{"formula": "Cu₃Ag", "sg": "I4/mmm", "xc": "HSE12", "theoretical bandgap [eV]": 0.00}
{"formula": "HfZr₂TiO₈", "sg": "Pm", "case": "under biaxial strain of +3% in the (001) plane, other dimensions fixed", "xc": "HSE", "theoretical bandgap [eV]": 4.81}
{"formula": "Be₂RuH₆", "sg": "Fm3̄m", "xc": "DD-PBE0", "theoretical bandgap [eV]": 3.32}
{"formula": "IrSbS", "sg": "Pca21", "xc": "rev-vdW-DF2", "theoretical bandgap [eV]": 1.04}
{"formula": "CsNa2RhCl6", "sg": "R-3", "case": "at 6 GPa", "xc": "MN12-SX", "theoretical bandgap [eV]": 4.25}
{"formula": "Sr₂OTe", "sg": "P4/nmm", "xc": "GW (G0W0@HSE06)", "theoretical bandgap [eV]": 3.50}
{"formula": "RbLaO2", "sg": "R-3m", "xc": "GGA-PBEsol", "theoretical bandgap [eV]": 3.35}
{"formula": "TiZrTaSe6", "sg": "P3m1", "case": "+1.5% biaxial strain in the (0001) plane", "xc": "HSE", "theoretical bandgap [eV]": 0.00}
{"formula": "FeBe₃", "sg": "P4/mmm", "case": "uniaxial strain ε = +0.8% along [110]", "xc": "r2SCAN+SOC", "remark": "not the ground state", "theoretical bandgap [eV]": 0.00}
{"formula": "LuZrTaO₆", "sg": "P4₂nm", "xc": "HSE", "theoretical bandgap [eV]": 4.97}
{"formula": "Al₃P₂As", "sg": "I4̄m2", "xc": "Hartree-Fock", "theoretical bandgap [eV]": 7.69}
{"formula": "rutile lead dioxide", "case": "under biaxial strain of +2.4% in the (100) plane, other dimensions fixed", "xc": "GGA-PBEsol", "theoretical bandgap [eV]": 0.00, "experimental value": "unstrained PbO2 (β, P42/mnm): optical gap 1.7 eV"}
{"formula": "TaAu5", "sg": "C2/m", "case": "at 12 GPa", "xc": "HSE", "theoretical bandgap [eV]": 0.00}
{"formula": "Y₅Pb₂O₁₂", "sg": "C2/m", "case": "keeping the Y₅Ge₂O₁₂ lattice", "xc": "HSE", "theoretical bandgap [eV]": 0.00}
{"formula": "CsAg", "sg": "Pm3̄m", "xc": "sX-LDA", "theoretical bandgap [eV]": 0.00}
{"formula": "Sc₄InSiC₂", "sg": "P6̄m2", "case": "keeping the Sc₄InGeC₂ lattice", "xc": "HSE", "theoretical bandgap [eV]": 0.00}